Simulation summary

At the transition-state theory on r²SCAN+rVV10 level, W(CO)6 adsorbed on a full inhibitor layer of (dimethylamino)trimethylsilane (bound by SiMe3(NMe2) + H* → SiC3H9* + C2H7N; 2.7 per nm²), less one molecule per cell, on amorphous Al2O3 with 7.2 OH per nm² (1.11 nm² cell, gas at 10 Pa) (remark: not checked against measurements; one patch of a glass that a learned potential made; the slab has a lower form; with estimated vibrations) shows a log10 θeq of the intact molecule at 250 °C, neglecting reactions of -6.8.

According to transition-state theory on optB88-vdW//r²SCAN+rVV10, MoO2Cl2 adsorbed on a full inhibitor layer of dichlorodimethylsilane (bound by SiMe2Cl2 + H* → SiC2H6Cl* + HCl; 2.8 per nm²), less one molecule per cell, on non-crystalline SiO₂ with 4.1 surface OH groups per square nanometer (1.45 nm² cell, gas at 10 Pa) (remark: not checked against measurements; one patch of a glass that a learned potential made; the slab has a lower form; with estimated vibrations) has a log10 θeq of the intact molecule at 400 °C, neglecting reactions of -7.8.

At the transition-state theory on rev-vdW-DF2//r²SCAN+rVV10 level, MoCl5 adsorbed on a full inhibitor layer of iodoethane (bound by EtI → C2H4* + I* + ½ H2; 2.7 per nm²) on clean W(110) (1.48 nm² cell, gas at 10 Pa) (remark: not checked against measurements; it binds more strongly between the inhibitors; the adsorbed precursor is ionized, so this holds only at about one per cell; with estimated vibrations) shows a log10 θeq of the intact molecule at 400 °C, neglecting reactions of -3.6.

At the transition-state theory on r²SCAN+rVV10 level, H2 adsorbed on a full inhibitor layer of ethanethiol (bound by EtSH → C2H5S* + ½ H2; 6.3 per nm²) on clean Ru(0001) (1.57 nm² cell, gas at 10 Pa) (remark: this method missed its lab check on layers' densities and losses) shows a log10 θeq of the intact molecule at 250 °C, neglecting reactions of -6.6.